Simulation summary

AlN, Na on the Al site, charge -1, spin 1/2, about Cs symmetry, nucleus: N with 4 Al at 1.88 to 1.90 Å, 2.83 Å from the atom with the most spin, mean of 2 alike / DD-PBE0 on HSE06 geometries / isotropic ¹⁴N hyperfine coupling a 3.55 MHz / axial ¹⁴N hyperfine coupling b (A∥ = a + 2b) 2.73 MHz / quadrupole coupling eQVzz/h of ¹⁴N -0.07 MHz / net spin on the atom (in its Voronoi cell) 0.046 electrons